Calculated properties

crystal	system	functional	remark	result
thermal ALD of Ni2Si on Ni-terminated δ-Ni2Si(100) (axes b < a < c) from NiCp(NO), then SiH4	doses: 10 Pa for 2 s then 100 Pa for 10 s, with 5 s purges	a mean-field microkinetic model on RPBE//rev-vdW-DF2 (worse than guessing on published processes)	this model missed its lab check; the precursor already loosens a ligand as it lands; the model has no sink for the precursor's carbon, so any that stays limits growth; saturation is unsure, as dense layers rebuild the surface; no growth of Ni2Si, with solid SiC favoured; that may be false, as this functional puts deposition too far uphill	net Ni atom uptake per ALD cycle at 200 °C 0.00 atoms/nm²; net Si atom uptake per ALD cycle at 200 °C 0.00 atoms/nm²
single Ti atom on suspended monolayer h-BN with a six-atom nanopore (one ring missing), 6 rim atoms each saturated by one H	where the atom settles on the sheet	r2SCAN+rVV10	this method missed its lab check	perpendicular distance from the mid-plane of the sheet 1.94 Å
amorphous Ga-Zn mixed oxide with a molar Ga-to-Zn ratio of 1:5	O atom (bonded to 2 Ga and 2 Zn; 3.46 Å from the defect) at an O vacancy (charge +2; the missing O was bonded to 1 Ga and 2 Zn; nearest metals Zn at 2.0 Å, Ga at 2.0 Å, Zn at 2.5 Å, Zn at 3.2 Å and Ga at 3.2 Å)	HSE06 on r2SCAN geometries	such values missed their lab check; a learned potential made the glass	C_Q(¹⁷O) -2.30 MHz
dissociation of adsorbed CH$_3$NH$_2$ into adsorbed CH$_3$ and NH$_2$ on Ni/Si-terminated NiSi(010) (lattice parameters b < a < c)	-	RPBE//rev-vdW-DF2	not checked against measurements	ΔE$_r$ (each adsorbed species calculated separately) -0.73 eV